Simulation summary

Q: What does r2SCAN meta-GGA give for a sheet of TiS2 (+3% biaxial strain in its plane)?
A: The CBM depth below vacuum is 5.73 eV.

Task: estimate the r2SCAN meta-GGA result for a nanosheet of GST-124 (uniaxially strained by -1% along a shortest lattice vector) (remark: doubtful).
Answer: CBM depth below vacuum 4.61 eV

Q: What does r2SCAN+SOC give for a nanosheet of Sn2GeSe6?
A: The CBM depth below vacuum is 5.48 eV.

Task: estimate the DFT (PBEsol) result for a sheet of YTeCl (remark: doubtful).
Answer: CBM depth below vacuum 4.37 eV

Task: estimate the r2SCAN meta-GGA result for a sheet of ZnI2.
Answer: CBM depth below vacuum 3.97 eV

Task: estimate the DFT (PBEsol) result for a nanosheet of bismuth(III) oxybromide (using the BiOCl cell parameters).
Answer: CBM depth below vacuum 4.63 eV

Q: What does HSE06 hybrid DFT give for a sheet of WS2?
A: The CBM depth below vacuum is 4.01 eV.

Task: estimate the TPSS result for a sheet of Ge2Bi2Se5 (+1% biaxial strain in its plane).
Answer: CBM depth below vacuum 5.03 eV